DFT results

| formula | case | functional | remark | result |
|---|---|---|---|---|
| otherwise hydrogen-terminated Ge(110) surface | reaction SiH2Cl* → SiH* + HCl(g) (elimination from an adsorbed fragment; the group's Cl leaves with one of its own H atoms) at two bonded surface atoms (Ge-SiH2Cl and Ge-H), slab model with a 1.36 nm² lateral cell | transition-state theory on r2SCAN+rVV10 | not checked against measurements; the products lie above the transition state | log10 of the rate constant of crossing the barrier in s⁻¹ (300 °C) -8.9; log10 of the rate constant of crossing the barrier in s⁻¹ (400 °C) -5.6; log10 of the rate constant of crossing the barrier in s⁻¹ (500 °C) -3.2 |
| α-cristobalite SiO2(101) with 4.9 Q3 silanols (single Si-OH) per nm² | reaction O-SiH3* + N2O → O-SiH2(OH)* + N2 (oxidant's insertion; following O-H* + SiH3(NiPr2) → O-SiH3* + HNiPr2; the grafted Si is bonded to one O of the surface), slab model with a 1.63 nm² lateral cell | transition-state theory on ωB97M-V//r2SCAN+rVV10 with a CCSD(T) cluster correction | not checked against measurements | log10 of the rate constant of crossing the barrier in s⁻¹ (from the adsorbed state, 300 °C) -5.7; log10 of the rate constant of crossing the barrier in s⁻¹ (from the adsorbed state, 400 °C) -3.0 |
| clean (10-10) face of beta-Si3N4 | etch step *NH + HBr(g) → Br (on 1 Si) + *NH-H (HBr splitting its H-Br bond; once the site has reacted with 1 HBr), simulation box with 1.32 nm² in-plane area | transition-state theory on HSE06-D3(BJ)//r2SCAN+rVV10 | not checked against measurements; a barrierless path may exist | log10 of the rate constant of crossing the barrier in s⁻¹ (from the adsorbed state, 25 °C) 10.9; log10 of the rate constant of crossing the barrier in s⁻¹ (from the adsorbed state, 250 °C) 11.3; log10 of the rate constant of crossing the barrier in s⁻¹ (from the adsorbed state, 600 °C) 11.5 |
| (111) face of silicon capped with hydrogen atoms | reaction Si3H8(g) + H* → SiH3* + Si2H6(g) (exchange with a surface group; the molecule's Si atom gives one of its own H atoms to the leaving group, and takes the surface's) at a surface Si atom, slab model with a 1.15 nm² lateral cell | transition-state theory on rev-vdW-DF2//r2SCAN+rVV10 | not checked against measurements; a higher saddle may lie on the way | log10 of the rate constant of crossing the barrier in s⁻¹ (from the adsorbed state, 800 °C) 4.7 |
| stepped (0001) surface of 4H-SiC (bilayer step height), all other surface sites capped by H | reaction CH3* + H* → CH2* + H2(g) (elimination from an adsorbed fragment; the group's H leaves with the other site's H) at an atom of a step's edge and the lower terrace's nearest (C-CH3 and Si-H), slab model with a 2.62 nm² lateral cell | transition-state theory on rev-vdW-DF2//r2SCAN+rVV10 | not checked against measurements | log10 of the rate constant of crossing the barrier in s⁻¹ (1100 °C) 1.6; log10 of the rate constant of crossing the barrier in s⁻¹ (1350 °C) 3.4; log10 of the rate constant of crossing the barrier in s⁻¹ (1600 °C) 4.7 |
| strained Si0.5Ge0.5(001)-(2×1):H, lattice-matched in plane to Si (strain −2.0%) | reaction PH3(g) + H* → PH2* + H2(g) (exchange with a surface group; the two bonds swap partners) at a surface Si atom, slab model with a 2.36 nm² lateral cell | transition-state theory on HSE06-D3(BJ)//r2SCAN+rVV10 | not checked against measurements; one random arrangement of the alloy | log10 of the rate constant of crossing the barrier in s⁻¹ (from the adsorbed state, 800 °C) 2.2 |
| (0001)-oriented α-Al2O3 with a hydroxylated surface, 15.3 bridge-bonded OH per nm² | reaction O-H* + GaEt3 → O-GaEt2* + C2H6 (first ligand exchange), slab model with a 1.37 nm² lateral cell | transition-state theory on r2SCAN+rVV10 | this method missed its lab check on barriers; a higher saddle may lie on the way; a lower path may exist | log10 of the rate constant of crossing the barrier in s⁻¹ (from the adsorbed state, 100 °C) -3.9; log10 of the rate constant of crossing the barrier in s⁻¹ (from the adsorbed state, 200 °C) -0.2; log10 of the rate constant of crossing the barrier in s⁻¹ (from the adsorbed state, 300 °C) 2.2; log10 of the rate constant of crossing the barrier in s⁻¹ (from the adsorbed state, 400 °C) 3.9 |
| clean (0001) surface of Ru | reaction OMe* → H2C=O* + H* (ligand's decomposition on a metal; following MeOH → OMe* + H), slab model with a 1.01 nm² lateral cell | transition-state theory on rev-vdW-DF2//r2SCAN+rVV10 | - | log10 of the rate constant of crossing the barrier in s⁻¹ (100 °C) 5.0; log10 of the rate constant of crossing the barrier in s⁻¹ (200 °C) 6.6; log10 of the rate constant of crossing the barrier in s⁻¹ (300 °C) 7.7; log10 of the rate constant of crossing the barrier in s⁻¹ (400 °C) 8.5 |